DFT results

* Ga₄Sr in #69: optB86b-vdW calculated bandgap energy 0.00 eV
* GaGeTe in #12: LDA average volume per atom 26.5 A^3/atom
* V₂SSe₂Te in #156: r²SCAN (remark: doubtful: it includes the strain energy of another functional's geometry) ΔH_f -0.78 eV per atom
* Sc₄As₃S in #65, +2% biaxial (001) strain at constant perpendicular cell length: GGA-PBEsol lowest q = 0 optical phonon frequency ν_opt (minus sign if imaginary) 109.3 cm-1